Simulation summary

[r2SCAN+rVV10] simple cubic Bi (Pm-3m): nearest neighbours (Bi–Bi) = 3.23 Å
[r2SCAN meta-GGA] CaAu5Al (I-4m2, tetragonal): nearest neighbours (Au–Al) = 2.64 Å, nearest neighbours (Au–Au) = 2.80 Å, nearest neighbours (Ca–Au) = 3.02 Å
[r2SCAN+rVV10] Gd2CBr2 (P-3m1, trigonal): nearest neighbours (Gd–C) = 2.58 Å, nearest neighbours (Gd–Br) = 2.92 Å
[r2SCAN meta-GGA] Sr2CuNpS5 (Cmc21, orthorhombic): nearest neighbours (Cu–S) = 2.25 Å, nearest neighbours (Np–S) = 2.56 Å, nearest neighbours (Sr–S) = 2.92 Å